Relaxed structures from a DFT study of CH2CCH adsorbed on Al-terminated Ni2Al3(10-11)

They can include metastable forms and reference structures, such as a clean host or a free molecule. Learned potentials proposed many of the starting structures, and made any amorphous part.

A slab (Al60C3H3Ni30), relaxed in rev-vdW-DF2 with the first 50 atoms held:
96
Lattice="11.7163 0 0 -5.5533 10.3166 0 0 0 25" pbc="T T F"
Al 5.361 1.13 6
Al 1.908 3.193 6
Al -1.546 5.256 6
Al 6.716 7.32 6
Al 3.262 9.383 6
Al 2.685 0.572 6.107
Al 8.154 1.882 6.054
Al -0.769 2.635 6.107
Al 4.7 3.946 6.054
Al 7.493 4.698 6.107
Al 1.246 6.009 6.054
Al 4.039 6.762 6.107
Al -2.208 8.072 6.054
Al 0.585 8.825 6.107
Al 6.055 10.136 6.054
Ni 9.837 0.777 7.418
Ni 6.383 2.841 7.418
Ni 2.929 4.904 7.418
Ni -0.524 6.967 7.418
Ni -3.978 9.031 7.418
Ni 7.162 0.221 7.528
Ni 3.708 2.284 7.528
Ni 0.254 4.348 7.528
Ni -3.2 6.411 7.528
Ni 5.063 8.474 7.528
Al 2.598 0.427 8.839
Al -0.856 2.49 8.839
Al 7.407 4.553 8.839
Al 3.953 6.617 8.839
Al 0.499 8.68 8.839
Al 5.391 1.179 8.892
Al 8.184 1.932 8.946
Al 1.937 3.243 8.892
Al 4.73 3.995 8.946
Al -1.517 5.306 8.892
Al 1.276 6.059 8.946
Al 6.746 7.369 8.892
Al -2.178 8.122 8.946
Al 3.292 9.433 8.892
Al 6.085 10.185 8.946
Ni 7.074 0.074 10.257
Ni 3.62 2.138 10.257
Ni 0.166 4.201 10.257
Ni -3.287 6.264 10.257
Ni 4.975 8.328 10.257
Ni 0.945 1.582 10.366
Ni 9.207 3.645 10.366
Ni 5.753 5.708 10.366
Ni 2.299 7.771 10.366
Ni -1.155 9.835 10.366
Al 8.094 1.806 11.649
Al 1.205 5.919 11.634
Al -2.266 7.977 11.617
Al 6.014 10.058 11.643
Al -0.84 2.508 11.719
Al 4.633 3.845 11.696
Al 7.416 4.554 11.717
Al 3.953 6.637 11.682
Al 0.508 8.69 11.686
Al 2.634 0.484 11.764
Al 5.418 1.215 11.777
Al 1.96 3.288 11.793
Al -1.493 5.339 11.761
Al 6.763 7.405 11.759
Al 3.321 9.481 11.761
Ni 5.662 5.572 13.142
Ni -1.278 9.609 13.132
Ni 0.882 1.391 13.247
Ni 9.109 3.448 13.214
Ni 3.008 5.014 13.231
Ni -0.454 7.02 13.245
Ni 2.176 7.63 13.162
Ni -3.955 9.065 13.242
Ni 9.866 0.876 13.27
Ni 6.362 2.934 13.332
Al 7.94 1.63 14.432
Al 1.146 5.762 14.414
Al 4.064 6.88 14.417
Al -2.364 7.749 14.379
Al 0.578 8.901 14.441
Al 5.858 9.85 14.405
Al 5.234 1.121 14.468
Al -0.697 2.667 14.488
Al 1.954 3.207 14.526
Al 7.553 4.772 14.463
Al -1.506 5.208 14.461
Al 6.7 7.288 14.481
Al 3.198 9.4 14.461
Al 2.611 0.357 14.6
Al 4.689 4.003 14.655
C 3.688 1.339 15.93
C 3.335 2.725 15.962
C 4.057 3.714 16.679
H 4.209 0.923 16.814
H 3.591 4.692 16.854
H 4.807 3.414 17.423

A slab (Al60C3H3Ni30), relaxed in rev-vdW-DF2 with the first 50 atoms held:
96
Lattice="11.7163 0 0 -5.5533 10.3166 0 0 0 25" pbc="T T F"
Al 5.361 1.13 6
Al 1.908 3.193 6
Al -1.546 5.256 6
Al 6.716 7.32 6
Al 3.262 9.383 6
Al 2.685 0.572 6.107
Al 8.154 1.882 6.054
Al -0.769 2.635 6.107
Al 4.7 3.946 6.054
Al 7.493 4.698 6.107
Al 1.246 6.009 6.054
Al 4.039 6.762 6.107
Al -2.208 8.072 6.054
Al 0.585 8.825 6.107
Al 6.055 10.136 6.054
Ni 9.837 0.777 7.418
Ni 6.383 2.841 7.418
Ni 2.929 4.904 7.418
Ni -0.524 6.967 7.418
Ni -3.978 9.031 7.418
Ni 7.162 0.221 7.528
Ni 3.708 2.284 7.528
Ni 0.254 4.348 7.528
Ni -3.2 6.411 7.528
Ni 5.063 8.474 7.528
Al 2.598 0.427 8.839
Al -0.856 2.49 8.839
Al 7.407 4.553 8.839
Al 3.953 6.617 8.839
Al 0.499 8.68 8.839
Al 5.391 1.179 8.892
Al 8.184 1.932 8.946
Al 1.937 3.243 8.892
Al 4.73 3.995 8.946
Al -1.517 5.306 8.892
Al 1.276 6.059 8.946
Al 6.746 7.369 8.892
Al -2.178 8.122 8.946
Al 3.292 9.433 8.892
Al 6.085 10.185 8.946
Ni 7.074 0.074 10.257
Ni 3.62 2.138 10.257
Ni 0.166 4.201 10.257
Ni -3.287 6.264 10.257
Ni 4.975 8.328 10.257
Ni 0.945 1.582 10.366
Ni 9.207 3.645 10.366
Ni 5.753 5.708 10.366
Ni 2.299 7.771 10.366
Ni -1.155 9.835 10.366
Al 8.102 1.788 11.624
Al 4.645 3.854 11.625
Al 1.207 5.928 11.645
Al 2.599 0.427 11.715
Al -0.834 2.521 11.687
Al 7.417 4.565 11.685
Al 3.975 6.653 11.741
Al -2.277 7.988 11.651
Al 0.517 8.703 11.721
Al 5.991 10.046 11.66
Al 5.41 1.213 11.752
Al 1.959 3.276 11.763
Al -1.489 5.356 11.751
Al 6.753 7.408 11.807
Al 3.315 9.46 11.821
Ni 9.11 3.49 13.124
Ni 9.88 0.912 13.18
Ni 0.84 1.41 13.187
Ni 6.436 2.885 13.226
Ni 5.651 5.497 13.161
Ni 2.22 7.594 13.247
Ni -1.259 9.649 13.181
Ni 2.963 4.947 13.254
Ni -0.484 7.046 13.254
Ni -3.977 9.094 13.329
Al 5.415 1.067 14.449
Al 8.061 1.701 14.423
Al -0.76 2.706 14.447
Al 4.546 3.63 14.391
Al 7.507 4.675 14.433
Al -1.612 5.264 14.448
Al 1.07 5.732 14.42
Al 2.738 0.63 14.467
Al 1.882 3.161 14.477
Al 4.022 6.649 14.52
Al -2.335 7.867 14.453
Al 0.588 8.817 14.512
Al 5.885 9.991 14.467
Al 6.79 7.206 14.579
Al 3.17 9.47 14.586
C 5.02 7.666 15.947
C 4.676 9.072 15.852
C 6.075 7.154 16.709
H 4.846 9.683 16.762
H 6.173 6.076 16.874
H 6.621 7.792 17.417
